First-principles data

## NiCl2(10-14) with an extra NiCl2 formula unit, reaction Ni* + 2 Cl* + 2 C2H6(g) → Ni(C2H5)2(g) + 2 HCl(g) at the added Ni atom (originally bonded to 4 Cl), 1.44 nm² cell
r2SCAN+rVV10 results
remark: this method missed its lab check on which materials etch
net reaction energy per atom removed: 4.45 eV

## HF-induced splitting of Ge(OH)-OGeOH (GeO model cluster) at its Ge–O bond with H3O⁺ as co-reactant under aqueous conditions, 3 further explicit waters, etchant at 1 mol/L, its parts already together, an alternative to the lowest path found, associative path
ωB97M-V/C-PCM//B3LYP-D4 results
remark: this method missed its lab check; rough, as a constrained structure stands in for a saddle
Gibbs energy of activation at 25 °C taken as the largest increase from the reactants or any preceding minimum: 26.9 kJ mol⁻¹

## layered hexagonal (held flat) ZnO with Sn on 2.08% of the cation sites and compensating vacancies on 2.08% of the cation sites, stress-free, one quasi-random Zn46SnO48 cell
r²SCAN results
remark: not checked against measurements
energy relative to the wurtzite phase: 86.8 meV per formula unit

## ferroelectric o-phase (Pca21) HfO2 (001) layer between two grounded Mo (110) contacts, 8 cation planes thick, bcc Mo strained to fit the film, abrupt single-domain model, polarization counted from cubic fluorite, with 1/2 O added and 1/2 H added for each outermost cation at its top interface, polarized away from the top interface
PBEsol on r2SCAN+rVV10 geometries results
remark: not checked against measurements
through-thickness electric field in the film (positive along P, negative against it): 2.5 MV/cm

## NiSi (nickel monosilicide) (space group No. 62), free-standing (100) slab, 1.28 nm thick,, 20 atomic layers, both faces Si-terminated and cut 0.87 Å above the next Ni layer, with 5.4 F atoms/nm² adsorbed in an ordered layer on the top face
r²SCAN results
remark: this method missed its lab check on elements' work functions
average work function of the top and bottom surfaces: 5.44 eV

## CdSe (space group F-43m), cleavage on the (111) plane, cut between atomic planes 2.65 Å apart, with Cd outermost on one side and Se on the other
r²SCAN results
energy per unit area to pull the two half-crystals rigidly apart by 1.4 Å: 1.189 J m-2
energy per unit area to pull the two half-crystals rigidly apart by 1.9 Å: 1.468 J m-2
energy per unit area to pull the two half-crystals rigidly apart by 2.6 Å: 1.676 J m-2
energy per unit area to pull the two half-crystals rigidly apart by 3.6 Å: 1.812 J m-2

## monoclinic gallium(III) oxide, defect pair of a Zn dopant on a Ga site and a Li interstitial defect, charge +2, spin 1, on the Ga site with 4 O at a mean 1.84 Å, about Cs symmetry, nucleus: O with 1 Li at 1.89 Å and 2 Ga at 1.89 to 2.02 Å, with the most spin, mean of 2 alike
HSE results
smallest-magnitude principal value of the ¹⁷O hyperfine tensor: 23.1 MHz
intermediate-magnitude principal value of the ¹⁷O hyperfine tensor: 23.8 MHz
¹⁷O principal hyperfine coupling constant (largest in magnitude): -156 MHz
core contribution to the ¹⁷O Fermi contact term: 51.0 MHz

## W adatom on Ta(100)
transition-state theory on RPBE with r2SCAN+rVV10's prefactor results
remark: the same calculation in r2SCAN+rVV10 missed its lab check on barriers
per-path rate constant for hopping in the lowest-barrier direction at 25 °C: 1.5e-14 s⁻¹
per-path rate constant for hopping in the lowest-barrier direction at 100 °C: 2.9e-09 s⁻¹
per-path rate constant for hopping in the lowest-barrier direction at 250 °C: 0.0030 s⁻¹
per-path rate constant for hopping in the lowest-barrier direction at 400 °C: 6.6 s⁻¹

## Al3Ni2 (space group No. 164), free-standing (11-20) slab, 0.2 nm thick,, 1 atomic layer, 300 K, current along [0001]
RPBE on rescaled r2SCAN geometries results
remark: not checked against measurements
width-normalized ballistic conductance: 3.46 G₀/nm
ballistic conductance per unit cross-sectional area: 1.32 ×10¹⁵ S/m²
ballistic conductance per area normalized to the bulk value: 2.94
relative conductivity σ/σ_bulk (constant-τ approximation, same τ for both): 2.34

## Ti(CH3)Cl3* + H* -> TiCl3* + CH4* on Si/Ti-terminated Ti5Si3 (0001)
optB88-vdW//rev-vdW-DF2 results
remark: the same calculation in rev-vdW-DF2 missed its lab check; the program warned about an electronic state; a much lower path may exist
activation energy relative to the separately adsorbed reactants: 1.95 eV

## 4H-SiC(11-20)/SiO2 interface structure, added Si atom (bonded to 3 C at 1.88 to 1.95 Å and 1 Si at 2.58 Å; 2.6 Å into the 4H-SiC from the interface) at Si on C's site (charge +2; 2.6 Å into the 4H-SiC from the interface) in a stack
HSE06 ΔSCF results
remark: atoms' shifts narrowly missed their lab check; one small model of the interface; includes a wider rearrangement of the stack; atoms move off their sites; the frozen core made Si's shifts 12% too large in test molecules; not converged with the cell's size
Si 2p CLS vs. the mean BE inside defect-free 4H-SiC: 0.50 eV

## amorphous mixed oxide of indium, gallium and zinc in the atomic proportions 1:4:1, O atom (bonded to 2 Ga and 1 Zn at 1.85 to 1.99 Å), defect-free, quenched sample 8
LAK on r2SCAN geometries results
remark: such values missed their lab check; a learned potential made the glass
¹⁷O QCC (C_Q): 5.33 MHz

## CuCl(110), ligand transfer Cl* + Hacnac → acnac* + HCl (acnac = 4-iminopent-2-en-2-olate), which hands acnac to a top Cu atom (originally bonded to 3 Cl), 1.60 nm² cell
RPBE//r2SCAN+rVV10 results
remark: not checked against measurements; the whole slab distorted, so it may not be the real surface
net reaction energy including product desorption, relative to the separated reactants, for the lowest-energy surface form found: 1.27 eV

## monolayer NbOClBr in the NbOI2 structure, Cl on the upper side and Br on the lower side, relaxed from a polar start
HSE06 on r2SCAN+rVV10 geometries results
remark: not checked against measurements
in-plane 2D electric polarization: 133 pC/m
out-of-plane electrostatic potential difference Δφ, vacuum above minus below: -0.453 V
effective charge from the dipole moment per metal atom divided by its polar displacement: 9.6 e

## wurtzite gallium nitride, defect pair of a P dopant on a N site and a P dopant on a N site, charge +1, spin 1/2, about Cs symmetry, nucleus: Ga with 4 N at 1.93 to 1.95 Å, 5.04 Å from the atom with the most spin, mean of 2 alike
PBEsol on HSE06 geometries results
remark: this charge is never the stable one
e²qQ/h for ⁶⁹Ga: -5.22 MHz
net unpaired spin inside the atomic Voronoi polyhedron: 0.005 electrons

## hexagonal lanthana (space group No. 164), defect pair of a Ge dopant on a La site and a Ge dopant on a La site, charge +1, spin 1/2, about C1 symmetry, nucleus: O with 1 Ge at 1.80 Å and 3 La at 2.52 to 2.72 Å, 1.8 Å from the atom with the most spin, mean of 2 alike
HSE results
remark: this charge is never the stable one
smallest-magnitude principal value of the ¹⁷O hyperfine tensor: -23.8 MHz
intermediate-magnitude principal value of the ¹⁷O hyperfine tensor: -24.0 MHz
¹⁷O principal hyperfine coupling constant (largest in magnitude): -73.9 MHz
core contribution to the ¹⁷O Fermi contact term: 13.1 MHz

## low quartz (silica), defect pair of a P dopant on a Si site and a vacant Si site, net spin 1 μB at charge 0 and 0 μB at charge -1, in a metastable form at charge 0
HSE results
(-1/0) thermodynamic transition level above the valence band edge: 2.07 eV
(-1/0) thermodynamic transition level below the conduction band edge: 5.75 eV

## reaction Cu(C2H4)* → Cu* + C2H4* on Al/Cu-terminated θ-CuAl2(101)
rev-vdW-DF2 results
remark: this method missed its lab check
activation energy (Ea) relative to the adsorbed reactant state: 0.48 eV

## wurtzite aluminum nitride, defect pair of a Zr dopant on an Al site and a N interstitial, charge -2, atom: Al with 5 N at 1.94 to 2.01 Å, 1.9 Å from the defect
r2SCAN ΔSCF results
remark: such values missed their lab check, which had only other elements
Al 2p binding energy shift with respect to the pristine bulk: -1.27 eV
initial-state term of ΔEB(Al 2p) (defective minus perfect crystal): -1.14 eV
final-state contribution to the Al 2p core-level shift relative to the perfect crystal: -0.13 eV

## In2O3 in the amorphous phase, In atom (bonded to 6 O at 2.18 to 2.30 Å), defect-free, quenched sample 6
r2SCAN with semicore states results
remark: such values missed their lab check, which had only other elements; a learned potential made the glass
QCC C_Q for In-115: 135 MHz

## a-InZnO (In:Zn = 1:1), O atom (bonded to 2 In and 1 Zn; to 3 In and 1 Zn without the defect; 3.95 Å from the defect) at an O vacancy with one H 2.0 Å away (charge -1; as H on metal; the missing O was bonded to 3 In and 1 Zn; the metals nearest to the vacant site are Zn at 1.5 Å, In at 2.0 Å, In at 2.3 Å, In at 2.8 Å and In at 3.0 Å)
r²SCAN results
remark: such values missed their lab check; a learned potential made the glass; it may ionize in a larger cell; metals trap two of the electrons, and in HSE06 such forms are almost never as stable as charge +1
¹⁷O QCC (C_Q): 4.83 MHz
quadrupolar asymmetry parameter ηQ: 0.54

## MoP (space group P-6m2), free-standing 1.91 nm diameter [2-1-10] nanowire, 64 atoms per repeat, as Mo32P32, 300 K, current along the wire
r²SCAN results
remark: not checked against measurements; magnetic here, unlike the bulk, perhaps spuriously
ballistic conductance Gb: 15.4 G₀
ballistic conductance per unit cross-sectional area: 0.417 ×10¹⁵ S/m²
ballistic conductance per area normalized to the bulk value: 0.696
relative conductivity σ/σ_bulk (constant-τ approximation, same τ for both): 0.342
relative contribution of the majority spin channel to the total ballistic conductance: 50 %

## Ge (germanium) (space group No. 227), substitutional Sb on the Ge site at the 90° Shockley partial dislocation, Burgers vector 1/6⟨112⟩, line along ⟨110⟩, glide plane (111), core structure: glide set, with the single-period reconstruction, one defect per 16.1 Å of line
HSE06 on r2SCAN geometries results
remark: the same calculation in r2SCAN missed its lab check in Si; an electronic state is unsure
dislocation binding energy for a Fermi level 0.04 eV above the valence band maximum, positive if attractive: 0.19 eV
dislocation binding energy for a Fermi level 0.61 eV above the valence band maximum, positive if attractive: 0.78 eV

## reaction Al(N(CH3)2)3* → Al(N(CH3)2)2* + N(CH3)2* on Al/Sc-terminated Al3Sc(111) precovered with 3.4 N(CH3)2 per nm², 2.03 nm² cell
harmonic transition-state theory on rev-vdW-DF2 results
remark: this method missed its lab check on clean surfaces' barriers; the layer rearranges into a higher form than its reference, and a lower one may exist; any barrier to entering the layer is left out; may be too fast, as any rise to the separated fragments isn't counted
log10 of the reactive sticking coefficient at 300 °C, neglecting site blocking by the layer: -7.6